DFT results

BiNa2Cs [P-3m1] by r2SCAN => unit-cell edge length a 5.611 Å, lattice constant c 11.56 Å
BiSn3Pd4Ba2 [C222], Pb incorporated on the Sn sublattice (5-fold site), on 1 of 9 sublattice sites by PBEsol => unit-cell edge length a 6.795 Å, b 6.809 Å, lattice constant c 10.56 Å, average distance from the dopant site to its 5 nearest neighbors 2.818 Å, relative change in mean atomic volume 0.607 %
Al2CuPt2Ti [P2/m] by r2SCAN => unit-cell edge length a 4.662 Å, b 7.948 Å, lattice constant c 5.287 Å
GaAu2Te3 [Cc], Br incorporated on the Te sublattice (site 3 of 3), on 1 of 18 sublattice sites by r2SCAN => unit-cell edge length a 7.646 Å, b 13.34 Å, lattice constant c 7.562 Å, average distance from the dopant site to its 4 nearest neighbors 3.140 Å, relative change in mean atomic volume 1.175 %
CaNi3O4 [Pm-3n], S substituting for O, 1 in 16 by r2SCAN => unit-cell edge length a 5.465 Å, average distance from the dopant site to its 3 nearest neighbors 2.079 Å, relative change in mean atomic volume 3.834 %
Pb3SSe2 [P-1], P incorporated on the Se sublattice (site 1 of 2), on 1 of 8 sublattice sites by r2SCAN => unit-cell edge length a 4.280 Å, b 7.417 Å, lattice constant c 11.40 Å, average distance from the dopant site to its 6 nearest neighbors 2.923 Å, relative change in mean atomic volume -1.969 %
Sn4Cu8Be4PS15 [Cm] by r2SCAN => unit-cell edge length a 22.75 Å, b 7.365 Å, lattice constant c 7.415 Å
RhRuCaC2 [I-4m2], Pd incorporated on the Ru sublattice, on 1 of 5 sublattice sites by r2SCAN => unit-cell edge length a 3.701 Å, lattice constant c 10.25 Å, average distance from the dopant site to its 4 nearest neighbors 2.248 Å, relative change in mean atomic volume -0.019 %
B20 CoSi [P213], Nb substituting for Co, 1 in 16 by r2SCAN => unit-cell edge length a 4.441 Å, average distance from the dopant site to its 13 nearest neighbors 2.625 Å, relative change in mean atomic volume 4.051 %
ScHf2Co4Si4 [C2/m], Ti substituting for Hf, 1 in 6 by r2SCAN => unit-cell edge length a 7.447 Å, b 12.46 Å, lattice constant c 3.734 Å, average distance from the dopant site to its 12 nearest neighbors 2.715 Å, relative change in mean atomic volume -0.920 %
Zr6CuTe2 [P31m] by r2SCAN => unit-cell edge length a 7.656 Å, lattice constant c 3.815 Å
A15 PbNb3 by r2SCAN => unit-cell edge length a 5.352 Å, volumetric mass density 10.53 g/cc, average nearest-neighbor distance 2.755 Å, average distance from Pb to its 12 nearest neighbors 2.992 Å [expt.: a = 5.27 Å (Cr3Si type)]
SO3 [P21/c], V substituting for S, 1 in 8 by r2SCAN+D3(BJ) => unit-cell edge length a 6.144 Å, b 4.149 Å, lattice constant c 8.879 Å, average distance from the dopant site to its 2 nearest neighbors 1.634 Å, relative change in mean atomic volume 2.764 %
Sc5PSe4 [I4/m], Br substituting for Se, 1 in 12 by r2SCAN => unit-cell edge length a 8.656 Å, lattice constant c 5.419 Å, average distance from the dopant site to its 6 nearest neighbors 2.914 Å, relative change in mean atomic volume 0.696 %
cubic AlN [F-43m] by HSE06 => unit-cell edge length a 4.365 Å, volumetric mass density 3.273 g/cc, average nearest-neighbor distance 1.890 Å, average distance from Al to its 4 nearest neighbors 1.890 Å [expt.: a = 4.38 Å (zincblende, 298 K); AlN (P63mc): density 3.255 g/cm³]
GaIn5As5Sb [Cm], S incorporated on the As sublattice (site 1 of 5), on 1 of 15 sublattice sites by r2SCAN => unit-cell edge length a 15.99 Å, b 4.329 Å, lattice constant c 10.29 Å, average distance from the dopant site to its 4 nearest neighbors 2.636 Å, relative change in mean atomic volume 0.417 %
SnAg2MgTe4 [I-4], Pb incorporated on the Ag sublattice (site 2 of 2), on 1 of 8 sublattice sites by r2SCAN => unit-cell edge length a 6.636 Å, lattice constant c 12.64 Å, average distance from the dopant site to its 4 nearest neighbors 3.121 Å, relative change in mean atomic volume 3.211 %
Ag4HgGe2S7 [Cc], Mg substituting for Ag (site 2 of 4), 1 in 8 by r2SCAN => unit-cell edge length a 18.04 Å, b 6.812 Å, lattice constant c 10.45 Å, average distance from the dopant site to its 4 nearest neighbors 2.461 Å, relative change in mean atomic volume 0.997 %
Al5Ga3As3Sb5 [Cm] by r2SCAN => unit-cell edge length a 7.325 Å, b 4.230 Å, lattice constant c 27.76 Å
Al2Ga3P4Sb [Imm2] by r2SCAN => unit-cell edge length a 3.960 Å, b 3.963 Å, lattice constant c 27.97 Å, volumetric mass density 3.850 g/cc, average nearest-neighbor distance 2.405 Å, minimum nearest-neighbour distance 2.385 Å
ordered CdS0.5Se0.5 [R3m] by r2SCAN => unit-cell edge length a 4.244 Å, lattice constant c 83.30 Å
Bi2O2Te [I4/mmm], Cl incorporated on the Te sublattice, on 1 of 5 sublattice sites by PBEsol => unit-cell edge length a 3.974 Å, lattice constant c 12.48 Å, average distance from the dopant site to its 22 nearest neighbors 3.701 Å, relative change in mean atomic volume -0.820 %
Ge3Sn2SiN8 [Pm] by r2SCAN => unit-cell edge length a 8.159 Å, b 3.163 Å, lattice constant c 8.187 Å
CdAg2GeSe2Te2 [C2] by r2SCAN => unit-cell edge length a 13.75 Å, b 6.138 Å, lattice constant c 6.109 Å